Calculated properties

| compound | space group | case | method | remark | result |
|---|---|---|---|---|---|
| Ta2NiS5 | Cmcm, no. 63 | 2D form, number of layers: 1 | PBE+D3(BJ) | - | mean distance to the closest neighbouring atom 2.343 Å; vertical distance between the top and bottom atoms 4.158 Å; unit-cell edge length a 3.370 Å; cell length b 14.99 Å |
| HfTiN | Pmn2_1, no. 31 | (100) surface, 4.7 Å slab | DFT-PBE | - | mean distance to the closest neighbouring atom 2.026 Å; film thickness t from the outermost nuclear positions 3.094 Å; separation of the closest pair of atoms 1.936 Å |
| 3R-TaS2 | - | 2D form, number of layers: 1 | r²SCAN+D3(BJ) | - | mean distance to the closest neighbouring atom 2.470 Å; vertical distance between the top and bottom atoms 3.104 Å; unit-cell edge length a 3.328 Å |
| MgMn2Ir | Ama2, no. 40 | (100) surface, 6.7 Å slab | DFT-PBE | not the ground state | mean distance to the closest neighbouring atom 2.670 Å; film thickness t from the outermost nuclear positions 5.056 Å; separation of the closest pair of atoms 2.585 Å |